Compound, Space group, Case, Method, Remark, Result
GaAuAg2F6, C2/m, "neutral O_i, relative to the pure elements, supercell of 30 atoms", PBEsol, -, defect formation energy 1.56 eV
Ru2BaBP, I4mm, "neutral O_i, relative to the pure elements, supercell of 25 atoms", MACE-MPA-0 (machine-learned potential), -, defect formation energy -3.74 eV
Ca2MnSbO6, C2/m, "neutral Sb vacancy, 40-atom cell, from the pure elements", r2SCAN, not the ground state; doubtful, defect formation energy 5.89 eV
Cu2SiSe4, I-42m, -, r2SCAN, -, volume per atom 22.1 A^3/atom
SiBi3S6, Cmc21, "Sb substituting for Si, 1 in 4", PET-OMat-S (machine-learned potential), -, energy of substitution 1.12 eV
InCu2Se2S (010), Cc, 17.6 Å thick film, PET-OMat-S (machine-learned potential), -, surface energy per unit area 0.39 J/m²
Cr2MoNbN2, P4mm, "neutral V_N (next to 1 Cr, 4 Mo and 1 Nb), relative to the pure elements, supercell of 24 atoms", LAK, doubtful: it includes the strain energy of another functional's geometry, defect formation energy 0.83 eV
L21 AlCo2Ti, -, "Sn_Al, 1 of 8 replaced", PBEsol, -, mean density of states in a window of roughly ±0.4 eV centred on EF 0.569 states/eV per atom; degree of spin polarisation around EF 36.25 %; net spin magnetisation per cell 8.85 Bohr magnetons; largest atomic spin magnetic moment 0.729 Bohr magnetons
Pt6Mg2B, Fm-3m, -, sX-LDA, -, calculated energy gap 0.00 eV
CuRh4 (110), I4/m, 12.6 Å thick film, r²SCAN+SOC, -, surface energy per unit area 2.65 J/m²
CuHf3C, Cmcm, -, PET-OMAD-S (machine-learned potential), -, formation enthalpy -0.51 eV/atom
Cs5F4Cl, C2/m, -, HSE06, -, unit-cell parameter a 14.60 angstrom; lattice parameter b 4.390 angstrom; lattice constant c 11.05 angstrom; ρ_calc 4.160 g/cc; mean nearest-neighbour distance 3.027 angstrom; interaxial angle β in the conventional cell 118.9 degrees
Al2Ru3Ti (110), P4/mmm, 8.5 Å thick film, LDA, -, calculated energy gap 0.00 eV
HgCd4S3Te2, Cm, "neutral V_Te (site 1 of 2), relative to the pure elements, supercell of 30 atoms", r²SCAN+D4, -, defect formation energy 2.10 eV
Al4CdSbP3Se, Pm, -, PET-OMAD-S (machine-learned potential), -, bulk modulus B0 68 GPa
Mg3PdAu, Cmcm, -, r²SCAN+rVV10, doubtful: it includes the strain energy of another functional's geometry, formation enthalpy -0.55 eV/atom
MnRhPtAl, F-43m, "(110) surface, 8.6 Å film", HLE17, -, workfunction 5.17 eV
VLuO3 perovskite (001), -, 5.1 Å thick film, CHGNet 0.3.0 (machine-learned potential), -, surface energy per unit area 1.00 J/m²
Hf2ZrSnSe8, P3m1, "Sb substituting for Se (site 2 of 8), 1 in 24", HSE06+D3(BJ), -, calculated HOMO-LUMO energy gap ΔEHL 0.000 eV
MgHgZn2Se4, I-42m, "Ag substituting for Zn, 1 in 8", LDA, -, calculated widest DOS gap near the Fermi level EF 0.678 eV; calculated HOMO-LUMO energy gap ΔEHL 0.000 eV
Cd2SPo, I-42d, -, r2SCAN, -, volume per atom 31.2 A^3/atom
CuNiLaSi2 (100), I-4m2, 6.1 Å thick film, HISS, -, mean density of states in a window of roughly ±0.2 eV centred on EF 0.452 states/eV per atom
Zr10Si7, P-31m, "neutral C interstitial, 34-atom cell, Si-rich", SevenNet-l3i5 (machine-learned potential), -, defect formation energy -0.70 eV
Ru2CeP2, I4/mmm, -, PBEsol, -, mean density of states in a window of roughly ±0.4 eV centred on EF 1.378 states/eV per atom